Computed values

According to PBEsol, Ru4Pd4SbAs3 (No. 215) has a ΔHf of -0.14 eV atom⁻¹.

According to r²SCAN+rVV10, Cu5Al2 (No. 166) (remark: doubtful: it includes the strain energy of another functional's geometry) has a ΔHf of -0.04 eV atom⁻¹.

At the mBEEF level, TiNiAl2 (Cmcm) (remark: doubtful: it includes the strain energy of another functional's geometry) shows a ΔHf of -0.58 eV atom⁻¹.

At the MACE-MPA-0+D3(BJ) (machine-learned potential) level, SrCeN2 (No. 166) shows a ΔHf of -1.35 eV atom⁻¹.

At the SOGGA level, Y2AuAg3 (No. 99) (remark: doubtful: it includes the strain energy of another functional's geometry) shows a ΔHf of -0.45 eV atom⁻¹.

According to PBEsol, Cd3HgBeSTe4 (No. 6) has a ΔHf of -0.30 eV atom⁻¹.

At the LDA level, ScNi5Ga7 (No. 44) (remark: doubtful: it includes the strain energy of another functional's geometry) shows a ΔHf of -0.50 eV atom⁻¹.

At the PET-MAD-S 1.6 (machine-learned potential) level, BaAuSbSe3 (P21/m) shows a ΔHf of -0.91 eV atom⁻¹.

According to r²SCAN, LaCoC (P21/c) has a ΔHf of -0.25 eV atom⁻¹.

At the HSE06 level, palmierite-type K2PbMo2O8 shows a ΔHf of -1.99 eV atom⁻¹.

At the MS1 level, Ti6Rh7Al16 (No. 225) (remark: doubtful: it includes the strain energy of another functional's geometry) shows a ΔHf of -0.81 eV atom⁻¹.

At the HSE06 level, Sn5Ge5Si6 (Cm) shows a ΔHf of 0.15 eV atom⁻¹.

According to PBEsol, thorium nitride fluoride (No. 166) has a ΔHf of -2.89 eV atom⁻¹.

At the N12 level, La2Rh2In3 (No. 12) (remark: doubtful: it includes the strain energy of another functional's geometry) shows a ΔHf of -0.68 eV atom⁻¹.

According to PET-MAD-S 1.6 (machine-learned potential), HfPtAl (No. 189) has a ΔHf of -1.12 eV atom⁻¹.

According to MACE-MPA-0 (machine-learned potential), HfAu5 (No. 12) has a ΔHf of -0.29 eV atom⁻¹.